Simulation summary

When an O atom (bonded to 2 In, 1 Ga and 1 Zn; 3.71 Å from the defect) at interstitial H (charge -1; as H on metal; nearest metals In at 1.9 Å, Zn at 1.9 Å, Zn at 2.5 Å, In at 3.2 Å and In at 3.3 Å) in non-crystalline InGaZnO$_4$ formed by cooling at 3 kelvin per picosecond is calculated with LAK on r²SCAN geometries (remark: such values missed their lab check; a learned potential made the glass; usually not the lowest form at this charge; includes a lasting rearrangement of the glass), the ¹⁷O quadrupole coupling C_Q (eQV_zz/h) is 1.55 MHz.